DFT results

SrCdBr4, atomically thin sheet by HSE06 → electron affinity (EA) 3.8 eV
K4PtNiH4 in P4/mmm, (110) surface, 11.4 Å film by HSEsol (remark: doubtful: the step to a band edge, which was taken from another method's bands, may not hold here) → electron affinity (EA) 1.9 eV
molysite (iron trichloride), atomically thin sheet, layer count 3 by LDA (remark: not the ground state) → electron affinity (EA) 6.9 eV
cubic diamond (carbon), (1 1 1) surface, film thickness: 22.6 Å, termination: H by PBE → electron affinity (EA) 0.9 eV
In5GaSe6 in Cm, #8, atomically thin sheet, 1-layer by r2SCAN+D3(BJ) (remark: doubtful) → electron affinity (EA) 4.2 eV
Li2SbNbO6 in Amm2, #38, (0 1 0) surface, 10.0 Å thick layer by PW91 → electron affinity (EA) 6.2 eV
scheelite thorium orthogermanate, (0 0 1) surface, 11.5 Å thick layer by LDA → electron affinity (EA) 3.3 eV
Ga3AlIn2N6 in P31m, (10-10) surface, 4.9 Å film by HSE06@PBE → electron affinity (EA) 4.1 eV